DFT results

formula, case, functional, remark, result
alpha-quartz SiO₂, "interstitial Li atom, charge +1, C2 symmetry, atom: the defect's Li, with 4 O and 2 Si as neighbours", r²SCAN, -, largest principal self-force constant with all other atoms frozen 9.48 eV/Å²; intermediate principal value of the onsite force-constant tensor Φii (all other atoms clamped) 3.42 eV/Å²; on-site force constant along the softest direction (all other atoms fixed) 2.33 eV/Å²
polar orthorhombic (Pca21) Hf0.75Zr0.25O2 with uncompensated vacancies on 6.25% of the O sites, "stress-free, one quasi-random Hf24Zr8O60 cell, uniform polarization reversal with oxygen crossing the cation planes, through Pbcm", r²SCAN, the same calculation in r2SCAN+rVV10 missed its lab check; real films switch at far lower fields, "Ec (intrinsic, max. path slope, forward) 15.6 MV/cm; intrinsic coercive field from the maximum slope of the switching path, backward 14.4 MV/cm"
"hydroxylated α-Al2O3(0001), with 15.3 bridging OH per nm²", "etch step *Al + *OH + HF(g) + HF(g) → *Al-F + HF(g) + H2O(g) (HF turning OH into H2O, with a second HF as the proton's relay), 1.37 nm² cell", r2SCAN+rVV10, the saddle covers only a later part of the step, ZPE(TS) − ZPE(adsorbed state) 0.01 eV; ZPE(TS) − ZPE(separated reactants) 0.14 eV
hexagonal La₂O₃, "complex formed by an interstitial H atom and Al at the La position, charge -1, Cs symmetry, local vibrational mode: the 2nd highest of 7", RPBE at r2SCAN's lattice, -, "harmonic vibrational frequency (70-site supercell, single k-point) 885 cm⁻¹"